r²SCAN+rVV10 gives monoclinic Cs₃TmY₂S₆ (C2/m) a density of states effective mass for electrons of 1.2 mₑ, a conduction band effective density of states Nc at room temperature of 3.2e+19 cm⁻³, an energy separation between the two lowest conduction bands of 0.58 eV, an effective mass of a hole (m*h) of 1.0 mₑ, a hole density-of-states effective mass of 1.9 mₑ and a hole effective density of states (Nv) at room temperature of 6.8e+19 cm⁻³.